Calculated properties

PdNiTi₂ in P4mm, #99 / r²SCAN / lowest q = 0 optical phonon frequency ν_opt (minus sign if imaginary): 132.3 cm⁻¹
W₅NbTa₄ in P4/mmm, #123 / PBEsol / lowest q = 0 optical phonon frequency ν_opt (minus sign if imaginary): 42.04 cm⁻¹
HgGa2Se2Te2 in C2 / r²SCAN / lowest q = 0 optical phonon frequency ν_opt (minus sign if imaginary): 38.19 cm⁻¹
NiCoIr₂ in C2/m, #12, -0.75% uniaxial strain along [100] / r²SCAN / lowest q = 0 optical phonon frequency ν_opt (minus sign if imaginary): 118.7 cm⁻¹
Hg₂ZnCdSTe₃ in Amm2, #38 / Stillinger-Weber (force field) / lowest q = 0 optical phonon frequency ν_opt (minus sign if imaginary): 43.98 cm⁻¹
MoW₂TaAs₄ in Amm2, #38 / PET-MAD-S 1.6 (machine-learned potential) / lowest q = 0 optical phonon frequency ν_opt (minus sign if imaginary): 76.05 cm⁻¹
TaNaOCl₄ in C2, #5, -1.6% biaxial strain in the (100) plane / MACE-MPA-0+D3(BJ) (machine-learned potential) / lowest q = 0 optical phonon frequency ν_opt (minus sign if imaginary): -44.03 cm⁻¹
YGe2NbO8 in I-4m2 / PBEsol / lowest q = 0 optical phonon frequency ν_opt (minus sign if imaginary): 75.07 cm⁻¹ / one-third of the trace of the high-frequency dielectric tensor: 4.836 / Tr(κ_L)/3 at 300 K: 8.744 W/(m K) / phonon thermal conductivity κ_ph in the plane normal to c at 300 K: 8.231 W/(m K) / lattice thermal conductivity κ_L along c at 300 K: 9.770 W/(m K) / average lattice thermal conductivity of the isotopically pure crystal at 300 K: 8.786 W/(m K)
Sc₃N₂ in P-3m1, #164 / PBEsol / lowest q = 0 optical phonon frequency ν_opt (minus sign if imaginary): 153.4 cm⁻¹ / basal-plane resistivity due to electron-phonon scattering at 300 K: 11.57 μΩ·cm / phonon resistivity ρ_ph parallel to c at T = 300 K: 78.38 μΩ·cm / electron-phonon coupling strength λ: 0.182 / conduction-electron mean free path at 300 K: 12.44 nm
AgMgSr₂ in P4mm, #99 / PBEsol / lowest q = 0 optical phonon frequency ν_opt (minus sign if imaginary): 61.44 cm⁻¹
Sn₃Se₂Te in C2/c, #15 / PET-MAD-S 1.6 (machine-learned potential) / lowest q = 0 optical phonon frequency ν_opt (minus sign if imaginary): -52.32 cm⁻¹
CdSr₂Sb₂ in Cmc2₁, #36, -1% uniaxial strain along [001] / PET-MAD-S 1.6 (machine-learned potential) / lowest q = 0 optical phonon frequency ν_opt (minus sign if imaginary): 50.09 cm⁻¹